Calculated properties

According to PBEsol on HSE06 geometries, Cr_Zr in baddeleyite (ZrO2) (charge -1, spin 3/2, about C1 symmetry, nucleus: Zr with 7 O at 2.05 to 2.27 Å, 3.12 Å from the atom with the most spin) (remark: hardly checked against measurements for such a metal; the isotropic part lacks core polarization) has a b(⁹¹Zr) (axial hf coupling, A∥ = a + 2b) of -0.42 MHz.
According to DD-PBE0 on HSE06 geometries, the W_Hf–V_O center in ordered Hf0.5Zr0.5O2 [Pc, No. 7] (polar orthorhombic phase, Hf and Zr in alternate (001) planes, charge +1, spin 1/2, on the O site with 2 Hf and 2 Zr at a mean 2.19 Å, about C1 symmetry, nucleus: Zr with 7 O at 2.02 to 2.27 Å, 3.44 Å from the atom with the most spin) (remark: hardly checked against measurements for such a metal; the isotropic part lacks core polarization) has a b(⁹¹Zr) (axial hf coupling, A∥ = a + 2b) of -0.48 MHz.